DFT results

With DFT (LDA), we obtain for Mg₄Ca₃ (space group P6₃/m, #176) an average DOS within approximately ±0.4 eV of the Fermi level of 0.830 states/eV per atom. With r²SCAN+D3(BJ), we obtain for SnCa₃ (space group P6₃/m, #176) a theoretical E_g of 0.00 eV.